First-principles data

According to RPBE//rev-vdW-DF2, the surface reaction NH3* + Cl* ⟶ NH2* + HCl* on the Ru(0001) slab (remark: not checked against measurements) has a reaction energy for separately adsorbed reactants and products of 1.78 eV.
At the r²SCAN-D4//ωB97X-D3(BJ) level, the gas-phase ion-pair formation e⁻ + AlMeBr2 → AlMeBr⁺ + Br⁻ + e⁻ (remark: not checked against measurements) shows a minimum energy thermochemically required for the reaction at 0 K of 7.96 eV.
According to r2SCAN, interstitial oxygen in amorphous InGaZnO4 (at a site where it rests at charge 0 as a peroxide ion, with O bonded to Ga at 1.96 Å, Zn at 2.07 Å, In at 2.38 Å, and O bonded to Ga at 2.05 Å, Ga at 2.12 Å, In at 2.38 Å, Fermi level at the conduction band minimum, against ½O2) (remark: a learned potential made the glass; not checked against measurements, and a related check on crystals missed; a single hole may be bound too weakly; one site in one model; includes a lasting rearrangement of the glass) has a charged-state formation energy (q = -1) of -0.26 eV.
According to PBEsol, Mn at the Σ5 (210)[001] symmetric tilt grain boundary in fcc Cu (boundary loaded with 1.17 solute atoms per nm²) (remark: the same calculation in r2SCAN missed its lab check) has an E_seg at the most stable site (reference: most stable site in bulk Cu, negative = bound) of -0.17 eV.
According to r2SCAN, a Ga atom (bonded to 4 O; 2.49 Å from the defect) at an O vacancy holding two H (charge 0; as two H on metals; the missing O was bonded to 1 In and 2 Ga; nearest metals Ga at 1.8 Å, In at 2.1 Å, Ga at 2.9 Å, Ga at 3.0 Å and Ga at 3.3 Å) in amorphous oxide of In and Ga in the atomic ratio 1:1 (remark: not checked against measurements; a learned potential made the glass; includes a lasting rearrangement of the glass; with the core hole its sign may differ) has a Ga 1s BE shift (initial state only) vs. mean Ga BE of the defect-free film of 0.01 eV and a Ga 1s BE shift (initial state only, same atom, defective minus pristine) of 0.19 eV.
According to LAK, BaAu5 (space group P6/mmm, No. 191) (relaxed using the r2SCAN functional) has a resistivity–mean free path product for transport along a, constant-λ approximation of 19.8 ×10⁻¹⁶ Ω m², a (ρ₀λ)_c, constant mean free path of 8.62 ×10⁻¹⁶ Ω m² and a ρ×λ figure of merit (constant mean free path, from the isotropic average of the conductivity tensor) of 13.8 ×10⁻¹⁶ Ω m².
At the r²SCAN+rVV10 level, the reaction Hf(NMe2)4 → C8H23HfN4* + H* (by C-H scission; Hf(NMe2)4 = tetrakis(dimethylamido)hafnium) at a full inhibitor layer of 2,2,6,6-tetramethyl-3,5-heptanedione (enol) (bound by Hthd → C11H19O2* + ½ H2; 1.3 per nm²), less one molecule per cell, on bare W(110) (1.48 nm² cell) (remark: not checked against measurements) shows an ETS − E(separated reactants) of -2.93 eV, a ΔE‡ (from the adsorbed state) of 0.42 eV, a change in transition-state energy on inhibition, inhibited minus uninhibited, most favourable site on each surface of 0.69 eV and a ΔE, separated reactants → adsorbed products of -4.12 eV.
According to r²SCAN+rVV10//rev-vdW-DF2, TaBr5* + SiCl3* → TaBr4* + SiBrCl3* on TaSi2(10-12) (Si termination) (remark: the same calculation in rev-vdW-DF2 missed its lab check; the surface itself rearranges; the barrier may be far too high, as the path may not begin at the reactant's lowest pose; only an estimate, as no saddle converged) has an activation energy Ea (reference: reactants adsorbed separately) of 0.86 eV.
According to transition-state theory on rev-vdW-DF2//r²SCAN+rVV10, (2,4-dimethylpentadienyl)(ethylcyclopentadienyl)ruthenium adsorbed on a full inhibitor layer of butylphosphonic acid (bound by BuPO3H2 + OH* → PC4H10O3* + H2O; 0.7 per nm²) on methylated amorphous SiO2 as a model for SiOCH, with 2.8 Si–CH3 nm⁻² and 1.4 OH nm⁻² (lateral cell area: 1.45 nm²) (remark: not checked against measurements; one patch of a glass that a learned potential made; the slab may have a lower form; with estimated vibrations) has an activation energy of non-dissociative desorption at 250 °C (Arrhenius) of 0.66 eV, a log10 of the rate coefficient for molecular desorption in s⁻¹ at 150 °C of 11.0 and a log10 of the rate coefficient for molecular desorption in s⁻¹ at 250 °C of 12.5.
At the r²SCAN+rVV10 level, the band of the bend of OH bonded to three Zn (mixed with the wag of OH2 bonded to Zn; the lower in wavenumber of 2 such; 4 modes per cell) on hydroxyl-terminated wurtzite-type ZnO(10-10) with 3.0 terminal and 3.0 bridged OH per nm² plus 3.0 coadsorbed H2O per nm² (lateral cell size 1.3 nm²) (remark: such values missed their lab check in r2SCAN+rVV10) shows an intensity-weighted band center in the harmonic approximation of 1012 1/cm and a harmonic freq. (deuterated, H → D) of 741 1/cm.
According to harmonic transition-state theory on r²SCAN+rVV10//rev-vdW-DF2, the reaction Ti(CH3)Cl3* + AlI3* → Ti(CH3)Cl2* + AlClI3* on Al-terminated γ-TiAl(110) (remark: the same calculation in rev-vdW-DF2 missed its lab check on barriers; a bond is so stretched that an adsorbate may be little more than its pieces; the energy of spin polarization is rev-vdW-DF2's; the program warned about an electronic state; the path may rise further; only an estimate, as no saddle converged; the slab's lower magnetic state isn't used; a reactant or product has no intact minimum; further bonds break past the saddle) has a log10 of the reverse rate constant in s⁻¹ at 300 °C, per site at unit coverages of 4.0.
According to r2SCAN, Si on Ba's site in tetragonal BaTiO3 (space group P4mm) (remark: the perfect host is probably unstable at 0 K) has a shortest Si–O bond length, q = +2 of 1.68 Å, a displacement of Si from the lattice site in charge state +2 of 1.52 Å, a shortest Si–O bond length, q = +1 of 1.78 Å, a displacement of Si from the lattice site in charge state +1 of 1.25 Å, a shortest Si–O bond length, q = 0 of 1.81 Å and a displacement of Si from the lattice site in charge state 0 of 1.00 Å.